DFT results

Within r2SCAN shifted to the HSE06 gap, Ti₂ZrMg₃N₆ [C2/m, monoclinic] is found to have a calculated optical absorption onset relative to Eg of 1.23 eV, an optical absorption edge at 10 μm⁻¹ (direct transitions only) of 2.92 eV, a direct-transition absorption coefficient α(589 nm) of 0.00 per μm and a η_max of an ideal 0.5 μm thick solar cell (direct transitions only) of 4.9 %.
Within r2SCAN+U, NiMgO₂ [I4₁/amd, tetragonal] is found to have a shear modulus G of 122 GPa, a modulus of elasticity of 302 GPa, a negative ratio of transverse to axial strain of 0.23, a theoretical density of 5.19 g/cc, an inverse volume compressibility of 189 GPa and a universal anisotropy factor AU of 0.00.
Within r2SCAN, Co3RuGa4 [Pmmm] is found to have a maximum ρλ over the transport axes of 24.5 ×10⁻¹⁶ Ω m².
As3Se4 [C2/m] was studied in r2SCAN+rVV10, where its heat of formation equals -0.01 eV atom⁻¹.
Al₂RhSc₃ [P4/mmm, tetragonal] was studied in r2SCAN, where its maximum ρλ over the transport axes equals 25.5 ×10⁻¹⁶ Ω m².
Within r2SCAN, AuPdW [P4/nmm, tetragonal] is found to have a reflectance (λ = 450 nm) of 57 %, a reflectance (λ = 550 nm) of 60 %, a reflectance (λ = 633 nm) of 66 % and a reflectance (λ = 650 nm) of 66 %.
Within HSE06, TiCr₄La₄BaO₁₅ [C2/c, monoclinic] is found to have a highest Cr on-site moment magnitude within atom-centered spheres of 2.39 μ_B.
Within r2SCAN+rVV10, NpIn₂NaCl₆ [C2/m, monoclinic] is found to have a Na–Cl nearest-neighbor distance of 2.71 Å, a Np–Cl nearest-neighbor distance of 2.72 Å and an In–Cl nearest-neighbor distance of 3.15 Å.